Crystal & Space group & Case & Theory & Remark & Result \\
\hline
trigonal TiV3C2P2 & P3m1, no. 156 & Se_P center (next to 3 Ti and 3 V), 1 of 8 replaced & HSE06 & - & density of electronic states g(E) within roughly 0.4 eV on either side of the Fermi level 0.289 states/eV per atom \\
tetragonal Ti2WCu & P4/mmm, no. 123 & Vac_Cu⁰ center, simulation box of 32 atoms & GGA-PBEsol & - & density of electronic states g(E) within roughly 0.4 eV on either side of the Fermi level 0.979 states/eV per atom \\
tetragonal Pd7CuAs2 & I4/mmm, no. 139 & Ge_As center, 1 of 6 replaced & r²SCAN+SOC & - & density of electronic states g(E) within roughly 0.4 eV on either side of the Fermi level 0.448 states/eV per atom \\
orthorhombic Cd6SSe5 & Cmmm, no. 65 & H_i⁰ center, simulation box of 24 atoms & MGGAC & - & density of electronic states g(E) within roughly 0.4 eV on either side of the Fermi level 0.070 states/eV per atom \\
monoclinic Zr2PdGe2 & C2/m, no. 12 & Vac_Zr⁰ center (15-fold site), simulation box of 30 atoms & HISS & - & density of electronic states g(E) within roughly 0.4 eV on either side of the Fermi level 0.364 states/eV per atom \\
rhombohedral ScHf2Fe9 & R-3m, no. 166 & - & GGA-PBEsol & doubtful: it relaxed to a cell whose proportions differ from the given one's by over 8% & density of electronic states g(E) within roughly 0.4 eV on either side of the Fermi level 1.042 states/eV per atom; spin polarisation near the Fermi level -6.09 %; largest atomic spin magnetic moment 1.834 Bohr magnetons \\
tetragonal Mo2NiAl5 & P4/mmm, no. 123 & Ni_Al⁰ center (next to 8 Al and 4 Mo), simulation box of 32 atoms & LDA & - & density of electronic states g(E) within roughly 0.4 eV on either side of the Fermi level 0.753 states/eV per atom \\
trigonal Ti6ZnAs2 & P31m, no. 157 & - & GGA-PBEsol & - & density of electronic states g(E) within roughly 0.4 eV on either side of the Fermi level 0.780 states/eV per atom \\
tetragonal Ca2Pt7ZnP3 & I-4m2, no. 119 & Vac_Pt⁰ center (site 1 of 4), simulation box of 26 atoms & rev-vdW-DF2 & - & density of electronic states g(E) within roughly 0.4 eV on either side of the Fermi level 0.351 states/eV per atom \\
monoclinic Ti10AuSb5 & C2, no. 5 & - & GGA-PBEsol & - & density of electronic states g(E) within roughly 0.4 eV on either side of the Fermi level 0.950 states/eV per atom \\
trigonal Hf5Si4 & P-31m, no. 162 & - & rMS-RPBEl & - & density of electronic states g(E) within roughly 0.4 eV on either side of the Fermi level 0.439 states/eV per atom \\
cubic Nb3Ru & Pm-3n, no. 223 & C_i⁰ center, simulation box of 32 atoms & GGA-PBEsol & - & density of electronic states g(E) within roughly 0.4 eV on either side of the Fermi level 0.762 states/eV per atom \\